monoclinic HfO2 [P21/c], Ca on Hf's site next to N on O's site by hybrid DFT (HSE06) -> E$_b$ (energy cost of separating the pair) for Ca$_\text{Hf}^{2-}$ + N$_\text{O}^{4+}$ ⇌ (Ca$_\text{Hf}$-N$_\text{O}$)$^{2+}$ 2.70 eV, E$_b$ (energy cost of separating the pair) for Ca$_\text{Hf}^{2-}$ + N$_\text{O}^{2+}$ ⇌ (Ca$_\text{Hf}$-N$_\text{O}$)$^{0}$ 1.45 eV, E$_b$ (energy cost of separating the pair) for Ca$_\text{Hf}^{2-}$ + N$_\text{O}^{0}$ ⇌ (Ca$_\text{Hf}$-N$_\text{O}$)$^{2-}$ 0.13 eV, E$_b$ (energy cost of separating the pair) for Ca$_\text{Hf}^{2-}$ + N$_\text{O}^{-}$ ⇌ (Ca$_\text{Hf}$-N$_\text{O}$)$^{3-}$ -0.79 eV
(110)-oriented S4 Sn1 Sr2 surface [Ama2], terminated by S over 3 S by r²SCAN+rVV10 -> surface energy γ 0.5 J m-2
Bi1 In1 S3 [P2$_1$/m], N substituting for S, crystallographic site 2e, x/a = 0.75, y/b = 0.25, z/c = 0.48 by hybrid DFT (HSE06) -> (3+/-) level relative to the valence band maximum 0.59 eV, (3+/-) level's depth below the conduction band minimum 1.38 eV
cubic aluminum trifluoride, vacant F site by r²SCAN with HSE06 band edges (remark: The perfect crystal gains by a distortion that a defect or a carrier set off in another calculation, so it is probably unstable at 0 K, and these numbers are for the undistorted form) -> no-phonon line energy for hole trapping by the defect in charge state 0 6.98 eV, relaxation energy E$_{rel}$ (hole capture, initial charge 0) 2.63 eV, mean phonon energy of the q → q + 1 hole-capture transition with q = 0 63 meV, lower limit on the Huang–Rhys factor for hole capture by a center of charge 0 41.8, classical NMP hole-capture barrier (initial charge state 0) 1.79 eV, emission peak energy for radiative hole capture in charge state 0 4.35 eV
Be1 C1 N2 [I-42d], O substituting for N, at the chemical potentials of the host's decomposition phases by r²SCAN with HSE06 band edges (remark: further charges may be stable) -> formation energy (charge +1, Fermi level at VBM) 0.25 eV, formation energy (charge 0, Fermi level at VBM) 3.47 eV, formation energy (charge -1, Fermi level at VBM) 6.27 eV
(10-1)-oriented double perovskite Nd$_2$CoMnO$_6$ surface, terminated by O over O and O by r²SCAN+U (remark: 4f moments left out) -> magnetic moment within the atomic spheres of the uppermost Co atoms 2.47 μ_B, magnetic moment within the atomic spheres of the uppermost Mn atoms 2.69 μ_B
TbPt2Sn [P63/mmc], (0001) surface, ending in half a plane of Pt over Sn by DFT (r2SCAN) -> workfunction 4.5 eV
BaGeF$_6$ (barium fluorogermanate) [R-3], (10-10)-oriented surface, terminated by F over F and F by DFT (r2SCAN) -> E − E$_{VBM}$ of occupied surface states 0.52 eV, mean tensile surface stress (τ$_{11}$ + τ$_{22}$)/2 0.7 N/m
ZnS (zinc(II) sulfide), Ni interstitial migration, zinc-blende, q=0 by DFT (r2SCAN) (remark: this method missed its lab check) -> E$_m$ (3D) 0.69 eV
(100)-oriented Sn1 Zr8 surface [I4/mmm], terminated by half a layer of Zr$_2$Sn over 3 Zr by DFT (r2SCAN) -> workfunction 3.7 eV
Zr$_5$Ge$_{0.75}$Ir$_{2.25}$ [P6$_3$/mcm], random solid solution by DFT (r2SCAN) -> mixing enthalpy 45.2 meV atom⁻¹, alloy interaction parameter 0.643 eV per shared site, D$_{calc}$ 9.97 g/cm3, unit-cell volume increase over the Vegard value 1.0 %
ε-Fe2N-type tungsten hemicarbide, Rh as a dilute alloying solute by DFT (r2SCAN) (remark: it replaces W) -> solution energy E$_{sol}$ at solute saturation 0.95 eV, change in volume on solute incorporation -0.2 Å³ per solute atom
(100)-oriented Ga3 Zr2 surface [Fdd2], terminated by ZrGa over Ga by DFT (r2SCAN) -> workfunction 3.9 eV
Ru$_{0.25}$Co$_{0.75}$ [P6$_3$/mmc], random solid solution by DFT (r2SCAN) -> mean magnitude of m$_s$(Co) inside atomic spheres 1.90 μ_B, mean magnitude of m$_s$(Ru) inside atomic spheres 0.40 μ_B
antifluorite diberyllium carbide, Ga substituting for Be, under the most favorable growth conditions for the defect by r²SCAN with HSE06 band edges -> formation energy (charge +1, Fermi level at VBM) 2.09 eV, formation energy (charge 0, Fermi level at VBM) 3.98 eV
In4Te3 [Pnnm], (100) surface, ending in In over In and InTe3 by r²SCAN+rVV10 -> In surface-atom displacement along the outward normal, referenced to the slab center -0.97 Å
(101)-oriented In1 O1 Sc2 Y1 surface [P4/mmm], terminated by YSc over ScInO by DFT (r2SCAN) -> workfunction 2.9 eV
covellite cupric sulfide [P6$_3$/mmc], neutral vacant Cu site, Wyckoff 2c, x = 1/3, y = 2/3, z = 0.25, Cu-rich growth by DFT (r2SCAN) -> defect formation energy (no ionic relaxation) 0.93 eV, change in net magnetic moment 0.0 μ_B
MoS1.879Te0.121 [R3m], random alloy by hybrid DFT (HSE06) -> calculated E$_g$ (with SOC) 1.44 eV, calculated minimum direct band gap over the sampled k-points 2.08 eV, calculated E$_g$ bowing factor -0.58 eV, band gap bowing with SOC -0.49 eV
(001)-oriented Hf2 Ni3 Rh3 surface [Pmmm], terminated by 2 Rh over HfNi by DFT (r2SCAN) -> workfunction 4.6 eV
(041)-oriented B4 Gd1 Re1 surface [Pbam], terminated by 2 B over GdReB$_2$ by DFT (r2SCAN) -> workfunction 3.9 eV
Rb2Se2 [P-62m], (11-20) surface, ending in Rb over 2 Rb and 6 Se, from the bulk band edges by r²SCAN+rVV10 -> ionisation energy 2.8 eV
DyPtSb [F-43m], N on Sb's site, in the growth that favours it most by r²SCAN with HSE06 band edges -> formation energy (charge +1, Fermi level at VBM) 5.38 eV, formation energy (charge 0, Fermi level at VBM) 4.40 eV, formation energy (charge -1, Fermi level at VBM) 4.60 eV, formation energy (charge -2, Fermi level at VBM) 5.66 eV, formation energy (charge -3, Fermi level at VBM) 6.34 eV, formation energy (charge -4, Fermi level at VBM) 7.54 eV
Ba2 S4 Ti1 [Pnma], electron self-trapping by r²SCAN+rVV10 -> energy gain of the trapped state over the delocalized state 0.07 eV, level depth from the CBM (E$_{CBM}$ − E) 0.49 eV, distortion energy E$_{dist}$ 0.42 eV
(110)-oriented ullmannite-type IrSbSe surface, terminated by Se over Ir$_2$SbSe, from the bulk band edges by DFT (r2SCAN) -> ionisation energy 5.3 eV
Aurivillius-phase strontium bismuth niobium oxide [Cmc2$_1$], vacant Bi site by r²SCAN with HSE06 band edges -> (3+/2+) level relative to the valence band maximum 0.03 eV, (3+/2+) level's depth below the conduction band minimum 3.61 eV, (2+/+) level relative to the valence band maximum 1.28 eV, (2+/+) level's depth below the conduction band minimum 2.36 eV, (+/3-) level relative to the valence band maximum 1.36 eV, (+/3-) level's depth below the conduction band minimum 2.28 eV
titanium(IV) oxide-II, C substituting for O by hybrid DFT (HSE06) (remark: further charges may be stable) -> (4+/2+) level relative to the valence band maximum 3.03 eV, (4+/2+) level's depth below the conduction band minimum 1.16 eV, (2+/0) level relative to the valence band maximum 3.04 eV, (2+/0) level's depth below the conduction band minimum 1.15 eV, (0/2-) level relative to the valence band maximum 3.07 eV, (0/2-) level's depth below the conduction band minimum 1.12 eV
cubic scandium(III) oxide [Ia-3], Mg substituting for Sc adjacent to a vacant O site by hybrid DFT (HSE06) (remark: the host may rearrange around Mg_Sc(+1)) -> E$_b$ (energy cost of separating the pair) for Fermi level at the host's own trapped hole's level 0.14 eV
ZnP$_2$ (zinc diphosphide) [Pna2$_1$], (100)-oriented surface, terminated by Zn over P by DFT (r2SCAN) -> surface energy γ 0.6 J m-2
(001)-oriented B4 Fe2 Mo1 surface [Immm], terminated by Fe over B by DFT (r2SCAN) -> mean tensile surface stress (τ$_{11}$ + τ$_{22}$)/2 2.4 N/m
Ca1 Mg1 Pt1 [Pnma] by DFT (r2SCAN) -> density of states at the Fermi level with spin-orbit coupling 0.35 per eV per atom, cohesive energy with SOC 3.82 eV atom⁻¹
AuSn2 [Pbca], dilute Al solute by DFT (r2SCAN) (remark: it replaces Sn) -> solution energy E$_{sol}$ at solute saturation 0.58 eV, change in volume on solute incorporation -7.5 Å³ per solute atom